Simulation summary

1. SiO2, struck O lattice atom, alpha-quartz phase, 2 bonds to silicon, simulation cell of 180 atoms at 0 K, initial velocity roughly 3° from [10-10] and 28° from head-on to a bonded neighbour, Si atom 1.4 Å forward along that line and 0.8 Å off it: r2SCAN molecular dynamics (remark: this method missed its lab check in oxides; from the kinematics of one head-on collision with a free atom) lowest H ion impact energy that can deliver the threshold recoil for any residual damage 153 eV, lowest He ion impact energy that can deliver the threshold recoil for any residual damage 53.4 eV, lowest B ion impact energy that can deliver the threshold recoil for any residual damage 35.5 eV, lowest F ion impact energy that can deliver the threshold recoil for any residual damage 34.5 eV, lowest Ar ion impact energy that can deliver the threshold recoil for any residual damage 41.9 eV, lowest As ion impact energy that can deliver the threshold recoil for any residual damage 59.0 eV
2. β-Si3N4 (P63/m), C on Si's site next to Hf on Si's site, charge -1, spin 1/2, about Cs symmetry, nucleus: Si with 4 N at 1.73 to 1.78 Å, 2.89 Å from the atom with the most spin, mean of 2 alike: HSE06 (remark: the isotropic part lacks core polarization) eigenvalue of A(²⁹Si) closest to zero -39.2 MHz, ²⁹Si A-tensor principal component of second-largest magnitude -40.2 MHz, ²⁹Si principal hyperfine coupling constant of largest magnitude -49.3 MHz
3. non-crystalline In-Zn oxide of metal composition In:Zn = 1:2, O atom (bonded to 1 In and 3 Zn; 2.54 Å from the defect) at interstitial H (charge -1; as a hydroxyl; nearest metals Zn at 2.4 Å, In at 2.5 Å, Zn at 2.6 Å, In at 2.7 Å and Zn at 2.7 Å): r²SCAN (remark: such values missed their lab check; a learned potential made the glass; it may ionize in a larger cell; metals trap two of the electrons, and in HSE06 such forms are almost never as stable as charge +1) ¹⁷O QCC (C_Q) 2.22 MHz, electric field gradient asymmetry parameter 0.26
4. Ru(OH)2Cl2 + H2O → Ru(OH)3Cl + HCl (gas-phase protonolysis): r2SCAN-D4//ωB97X-D3(BJ) (remark: the same calculation in ωB97M-V missed its lab check on activation energies; the saddle lies below the separated products) ΔH‡ (298 K, singlet path, vs. separated reactants) -23.0 kJ mol⁻¹